Computed values

## MoN (No. 194), point defect C_{N}, substituted fraction x = 1/16
DFT-r2SCAN results
density of states within about 0.4 eV of the Fermi energy: 0.367 states/eV per atom

## Ta3Al5 (No. 123)
DFT-r2SCAN results
density of states within about 0.4 eV of the Fermi energy: 0.383 states/eV per atom

## Pt5AgCu3Al3 (P2/m), Au substituting for Pt (next to 2 Ag, 4 Al, 4 Cu and 2 Pt), 20% Au
DFT-PBE results
density of states within about 0.4 eV of the Fermi energy: 0.282 states/eV per atom

## WHfSTe3, point defect Ta_{Hf} in a sheet, 16.7% Ta substitution
DFT-PBE results
density of states within about 0.4 eV of the Fermi energy: 0.506 states/eV per atom

## Ga2AlPSb2 (No. 156), point defect As_{Sb} (next to 1 Al and 3 Ga), substituted fraction x = 1/8
PBEsol+D3 results
density of states within about 0.4 eV of the Fermi energy: 0.054 states/eV per atom

## RuCo2Ni2 (No. 166)
DFT-PBEsol results
density of states within about 0.4 eV of the Fermi energy: 1.341 states/eV per atom
spin polarization P close to the Fermi level: -36.19 %
largest atomic spin magnetic moment: 1.757 μB

## ordered W0.5Mo0.5AsI, freestanding sheet
DFT-r2SCAN results
density of states within about 0.4 eV of the Fermi energy: 0.408 states/eV per atom

## ordered Hf0.5Ti0.5N (No. 123), at a (001) biaxial strain of +2%
DFT (LDA) results
density of states within about 0.4 eV of the Fermi energy: 0.403 states/eV per atom

## ZrNbCN (R3m), B substituting for C, 25% B
LAK results
density of states within about 0.4 eV of the Fermi energy: 0.304 states/eV per atom

## InGa2PSb2 (No. 156), point defect Ge_{Sb} (next to 3 Ga and 1 In), substituted fraction x = 1/8
DFT (LDA) results
density of states within about 0.4 eV of the Fermi energy: 0.151 states/eV per atom

## delta′-NbN (No. 194)
DFT-PBEsol results
density of states within about 0.4 eV of the Fermi energy: 0.215 states/eV per atom

## TaSiC2 (No. 186)
DFT (LDA) results
density of states within about 0.4 eV of the Fermi energy: 0.354 states/eV per atom

## HfZrCN (No. 160), point defect V_{Hf} (q = 0), 28-atom host supercell
DFT-r2SCAN results
density of states within about 0.4 eV of the Fermi energy: 0.152 states/eV per atom

## ordered W0.5Mo0.5Te2, point defect P_{Te} (site 2 of 4) in a sheet, 12.5% P substitution
DFT-PBE results
remark: doubtful
density of states within about 0.4 eV of the Fermi energy: 0.326 states/eV per atom

## ordered Sn0.25Ge0.75 (No. 31)
DFT-r2SCAN results
density of states within about 0.4 eV of the Fermi energy: 0.029 states/eV per atom

## LuCu5 (No. 119), point defect V_{Lu} (q = 0), biaxially strained by -2% in the (001) plane, cell of 24 atoms
BLYP results
density of states within about 0.4 eV of the Fermi energy: 0.423 states/eV per atom